Computed values

* clean W(100), one impact of a neutral 25 eV He atom, θ = 0° from the surface normal, impact parameters b_1 = 1.81 Å and b_2 = 1.89 Å (both top-layer W), T_slab = 0 K, depth = 0 at the topmost host atom, negative above: r2SCAN molecular dynamics (remark: the total energy wasn't well conserved; one trajectory, not a mean) projectile kinetic energy at 169.1 fs 7.15 eV
* freestanding 1LG, one impact of a neutral 15 eV Ar atom, θ = 0° from the surface normal, impact parameters b_1 = 1.10 Å and b_2 = 1.11 Å (both top-layer C), T_slab = 0 K, depth = 0 at the topmost host atom, negative above: r2SCAN molecular dynamics (remark: one trajectory, not a mean) projectile kinetic energy at 86.9 fs 1.37 eV
* reconstructed F-terminated a-SiO2 surface, one impact of a neutral 25 eV Xe atom, normally incident, aimed 0.56 Å from F at depth 1.4 Å and 0.92 Å from Si at depth 2.3 Å, substrate temperature 0 K, depths relative to the highest substrate atom, negative above it: r2SCAN molecular dynamics (remark: the total energy wasn't well conserved; one trajectory, not a mean; a learned potential made the glass) projectile kinetic energy at 1.3 fs 25.03 eV, projectile kinetic energy at 11.6 fs 24.89 eV, projectile kinetic energy at 22.4 fs 23.65 eV, projectile kinetic energy at 33.9 fs 18.23 eV, projectile kinetic energy at 47.1 fs 12.39 eV, projectile kinetic energy at 63.3 fs 8.00 eV
* bare Cu(111), one impact of a neutral 25 eV Xe atom, incident along the normal, aimed at a point 0.1 Å from the highest Cu atom, on a line that passes 0.10 Å from Cu at the top and 1.36 Å from Cu 2.1 Å below the top, slab at 0 K, depths below the host's highest atom, negative above it: r2SCAN molecular dynamics (remark: one trajectory, not a mean) projectile kinetic energy at 64.8 fs 1.92 eV, projectile kinetic energy at 105 fs 0.24 eV, projectile kinetic energy at 236.6 fs 0.95 eV, projectile kinetic energy at 356.1 fs 2.08 eV, projectile kinetic energy at 430.3 fs 2.08 eV, projectile kinetic energy at 538 fs 1.92 eV
* clean Ru(0001), one impact of a neutral 25 eV Cl atom, θ = 0° from the surface normal, impact parameter b = 0.77 Å (Ru, top layer) and 1.30 Å (Ru, depth 2.0 Å), T_slab = 0 K, depth = 0 at the topmost host atom, negative above: r2SCAN molecular dynamics (remark: one trajectory, not a mean) projectile kinetic energy at 0.7 fs 26.89 eV, projectile kinetic energy at 5.9 fs 27.97 eV, projectile kinetic energy at 11 fs 28.37 eV, projectile kinetic energy at 16.3 fs 20.52 eV, projectile kinetic energy at 20.2 fs 8.79 eV, projectile kinetic energy at 24.1 fs 10.47 eV
* bare monoclinic HfO2(-111), one impact of a neutral 25 eV Ar atom, incident at 30° from the normal, on a line that passes 1.97 Å from O 1.0 Å below the top and 0.48 Å from Hf 1.5 Å below the top, slab at 0 K, depths below the host's highest atom, negative above it: r2SCAN molecular dynamics (remark: one trajectory, not a mean) projectile kinetic energy at 1.2 fs 25.02 eV, projectile kinetic energy at 7.1 fs 25.03 eV, projectile kinetic energy at 13 fs 24.99 eV, projectile kinetic energy at 18.9 fs 24.78 eV, projectile kinetic energy at 24.9 fs 23.98 eV, projectile kinetic energy at 30.9 fs 19.84 eV
* bare MgO(100), one impact of a neutral 25 eV H atom, incident along the normal, on a line that passes 1.09 Å from O at the top and 1.11 Å from Mg at the top, slab at 0 K, depths below the host's highest atom, negative above it: r2SCAN molecular dynamics (remark: one trajectory, not a mean) projectile kinetic energy at 0.1 fs 25.05 eV, projectile kinetic energy at 1 fs 25.13 eV, projectile kinetic energy at 1.9 fs 25.22 eV, projectile kinetic energy at 2.9 fs 24.82 eV, projectile kinetic energy at 3.8 fs 22.41 eV, projectile kinetic energy at 4.8 fs 20.88 eV
* initially bare Si(100), with buckled dimers (p(2×2)), after adding 10.2 Cl per nm², one impact of a neutral 15 eV Ar atom, incident along the normal, aimed at a point 0.1 Å from the highest atom, which is Cl, on a line that passes 0.10 Å from Cl 1.0 Å above the top and 1.68 Å from Si at the top, slab at 0 K, depths below the host's highest atom, negative above it: r2SCAN molecular dynamics (remark: one trajectory, not a mean) projectile kinetic energy at 107.2 fs 0.01 eV, projectile kinetic energy at 149.2 fs 0.02 eV, projectile kinetic energy at 233.2 fs 0.02 eV, projectile kinetic energy at 359.2 fs 0.02 eV, projectile kinetic energy at 485.2 fs 0.03 eV, projectile kinetic energy at 569.2 fs 0.02 eV